Computed values

At the the learned potential PET-MAD, at its own relaxed structure and not DFT's level, RbAs₂F₇ (C2/c, #15) shows an equilibrium volume predicted by a machine-learned interatomic potential of 16.50 Å3/atom, a formation energy ΔE_f with structures relaxed and evaluated by a machine-learned interatomic potential of -2.431 eV/atom and a MLIP energy above competing phases (MLIP-relaxed structures) of 34 meV per atom.

At the the learned potential PET-MAD, at its own relaxed structure and not DFT's level, RhPaAs (P6₃/mmc, #194) shows an equilibrium volume predicted by a machine-learned interatomic potential of 18.85 Å3/atom, a formation energy ΔE_f with structures relaxed and evaluated by a machine-learned interatomic potential of -1.228 eV/atom and a MLIP energy above competing phases (MLIP-relaxed structures) of -13 meV per atom.